DFT results

0.25 ML O(hcp)/Ru(0001)-(2×2), surface Ru atom (bonded to 9 Ru, and to 2 C of the adsorbate; 1.1 Å below the adsorbate-free surface's top heavy atom; one of 2 alike) beside reacted PhSH (split into C6H5S (on O and Ru) and H (on Ru)), coverage 0.99 per nm² | PBEsol ΔSCF on r2SCAN+rVV10 geometries (remark: its lab check passed, but had no case like this; other products may be lower) | core-level Ru 3d5/2 binding energy (from the Fermi level, calibrated to one measured line): 279.67 eV | core-level Ru 3d5/2 binding-energy shift (relative to the substrate's own line): -0.33 eV
pristine RuAl(110), surface Ru atom (bonded to H, 6 Al and 4 Ru, and to C and Zn of the adsorbate; 0.2 Å above the adsorbate-free surface's top heavy atom; one of 2 alike) beside intact adsorbed ZnEt2, coverage 1.00 per nm² | RPBE ΔSCF on r2SCAN+rVV10 geometries (remark: its lab check passed, but had no case like this; its calibration, in a metal, may not carry over; at best metastable, as a reacted form is lower) | core-level Ru 3d5/2 binding energy (from the Fermi level, calibrated to one measured line): 278.97 eV
bare Pt(111), Ru atom (in O3Ru; bonded to 3 O, and to Pt of the surface) of the adsorbed product of the step RuO4 → RuO3* + O*, coverage 0.94 per nm² | PBEsol ΔSCF on r2SCAN+rVV10 geometries (remark: its lab check passed, but had no case like this; the program warned about the relaxation's electronic state; its calibration, in a metal, may not carry over; the product may have lower forms; less sure for a transition metal in a compound) | core-level Ru 3d5/2 binding energy (from the Fermi level, calibrated to one measured line): 282.02 eV